Computed values

α-cristobalite SiO2(101) with 4.9 single silanols per nm², band of the Si-O stretch of OH bonded to Hf and Si (mixed with the motion of the slab's own bonds; bend of OH bonded to Si; 2 modes per cell) at the reacting site after the step O-HfCl3* + N2H4 → O-HfCl2(NHNH2)* + HCl (earlier: HfCl4 binds at O-H and loses Cl as HCl), 1.6 nm² cell | DFT (PBEsol) (remark: not checked against measurements; another conformer than in r2SCAN+rVV10; the product may have lower forms; less sure, as it couples to atoms that were held; rough, from few k-points) | I_IR per cell (in-plane, x + y): 660 km/mol